Crystal & Symmetry & System & Theory & Result \\
\hline
TaNiAs(110) & #62 & non-spin-polarized & r²SCAN & surface energy 1.6 J/m2 \\
Si2O3Cl2 & #5 & - & r2SCAN+rVV10 & bulk modulus 10 GPa \\
Ag10GaAl5F28 & #2 & - & r2SCAN+rVV10 & shear modulus 17 GPa; Young's modulus 47 GPa \\
Ta2SiC & #194 & - & r²SCAN & bulk modulus 237 GPa \\
LuTc2 Laves phase & - & - & r²SCAN & shear modulus 25 GPa; Young's modulus 72 GPa \\
BaGdNi4Si4 & #123 & - & r²SCAN & volume 17 Å³/atom \\
MgZn2Cl6 & #162 & - & a search for hops corrected in HSE06 (with a learned potential, which alone relaxed some or all structures) & migration barrier for Mg by vacancies along the easiest path, by HSE06 0.96 eV \\
V15OsB16 & #115 & - & r²SCAN & volume 9 Å³/atom \\
NaAl3 & #194 & - & r²SCAN & shear modulus 24 GPa; Young's modulus 63 GPa \\
norbergite-type Al3BO6 & - & - & HSE & formation energy -3.0 eV/atom \\
Sr2NF & R-3m & (10-14) surface & r²SCAN & surface energy 0.6 J/m2 \\
Na2MgPt3 & P63/mmc & - & r²SCAN & shear modulus 43 GPa; Young's modulus 112 GPa \\